Computed values

CuGaSi2As4 [I-42m], temperature: 600, bands: hse06, carriers: holes, doping: 19 by perturbation theory (r2SCAN) => ε_∞ used in AMSET 14.6
Na2MgSi [F-43m, #216] by perturbation theory (r2SCAN) => ε_∞ used in AMSET 14.4
Ge2SbTe2 [R3m], temperature: 300, bands: hse06, carriers: electrons, doping: 19 by perturbation theory (r2SCAN) => ε_∞ used in AMSET 42.1
CuAu3Ga2Al2Te8 [P2] by perturbation theory (r2SCAN) => ε_∞ used in AMSET 9.5
Ag2MgGeTe4 [I-42m, #121], temperature: 300, bands: hse06, carriers: holes, doping: 19 by perturbation theory (r2SCAN) => ε_∞ used in AMSET 10.2
YAgCu4O8 [I-4, #82], temperature: 900, bands: hse06, carriers: electrons, doping: 19 by perturbation theory (r2SCAN) => ε_∞ used in AMSET 13.1
RbSnSb [P63mc, #186], temperature: 600, bands: hse06, carriers: electrons, doping: 19 by perturbation theory (r2SCAN) => ε_∞ used in AMSET 9.9
Ba2AuP [Fm-3m, #225], temperature: 600, bands: hse06, carriers: electrons, doping: 19 by perturbation theory (r2SCAN) => ε_∞ used in AMSET 14.9
HgZnSeS [R3m] by perturbation theory (r2SCAN) => ε_∞ used in AMSET 7.9
MgZn2As2 [P-3m1, #164], temperature: 600, bands: hse06, carriers: electrons, doping: 19 by perturbation theory (r2SCAN) => ε_∞ used in AMSET 12.5
boron oxide (B2O3) [Cmcm, #63] by perturbation theory (r2SCAN) => ε_∞ used in AMSET 2.6
NaBiTeSe [R-3m, #166] by perturbation theory (r2SCAN) => ε_∞ used in AMSET 10.8
Ag3TaSe4 [P-43m, #215], temperature: 900, bands: hse06, carriers: electrons, doping: 19 by perturbation theory (r2SCAN) => ε_∞ used in AMSET 5.2
Zn2Te3O8 [C2/c, #15], temperature: 900, bands: hse06, carriers: electrons, doping: 19 by perturbation theory (r2SCAN) => ε_∞ used in AMSET 4.1
Be3N2 [P63/mmc], temperature: 300, bands: hse06, carriers: electrons, doping: 19 by perturbation theory (r2SCAN) => ε_∞ used in AMSET 4.5
In4Se2S [Pnnm, #58], temperature: 300, bands: hse06, carriers: electrons, doping: 19 by perturbation theory (r2SCAN) => ε_∞ used in AMSET 12.3
ordered Cd0.5Zn0.5Sb [P21/c, #14] by perturbation theory (r2SCAN) => ε_∞ used in AMSET 22.3
ReTeS [F-43m, #216], temperature: 600, bands: hse06, carriers: holes, doping: 19 by perturbation theory (r2SCAN) => ε_∞ used in AMSET 15.4
CsInSb4 [Pnma, #62], temperature: 600, bands: hse06, carriers: electrons, doping: 19 by perturbation theory (r2SCAN) => ε_∞ used in AMSET 10.0
Ag2ZnGeTe4 [Pc, #7], temperature: 900, bands: hse06, carriers: holes, doping: 19 by perturbation theory (r2SCAN) => ε_∞ used in AMSET 10.5
CsSn3Sb3 [Pnma, #62], temperature: 900, bands: hse06, carriers: electrons, doping: 19 by perturbation theory (r2SCAN) => ε_∞ used in AMSET 12.3
Mg3BiSb5 [I212121, #24] by perturbation theory (r2SCAN) => ε_∞ used in AMSET 14.8
Bi2SnTe4 [R-3m], temperature: 600, bands: hse06, carriers: holes, doping: 19 by perturbation theory (r2SCAN) => ε_∞ used in AMSET 24.6
kesterite Ag2ZnSnTe4, temperature: 900, bands: hse06, carriers: holes, doping: 19 by perturbation theory (r2SCAN) => ε_∞ used in AMSET 11.2
Ca4SbBr5 [I41/amd, #141], temperature: 300, bands: hse06, carriers: holes, doping: 19 by perturbation theory (r2SCAN) => ε_∞ used in AMSET 4.0
Ba4ZnGa12Ge4P6 [I-43m], temperature: 600, bands: hse06, carriers: electrons, doping: 19 by perturbation theory (r2SCAN) => ε_∞ used in AMSET 16.3
Mg3HgAs16 [C2], temperature: 300, bands: hse06, carriers: holes, doping: 19 by perturbation theory (r2SCAN) => ε_∞ used in AMSET 13.3
CdInGaSnO6 [R3], temperature: 300, bands: hse06, carriers: electrons, doping: 19 by perturbation theory (r2SCAN) => ε_∞ used in AMSET 4.4
CdTe2 [Pnnm], temperature: 600, bands: hse06, carriers: holes, doping: 19 by perturbation theory (r2SCAN) => ε_∞ used in AMSET 12.9
CsNa2Sn3Sb3 [P3m1, #156], temperature: 600, bands: hse06, carriers: electrons, doping: 19 by perturbation theory (r2SCAN) => ε_∞ used in AMSET 11.2
AuAlTe2 [Ibam], temperature: 900, bands: hse06, carriers: electrons, doping: 19 by perturbation theory (r2SCAN) => ε_∞ used in AMSET 8.3
Y3Au3BiSb3 [R3c, #161], temperature: 300, bands: hse06, carriers: holes, doping: 19 by perturbation theory (r2SCAN) => ε_∞ used in AMSET 24.1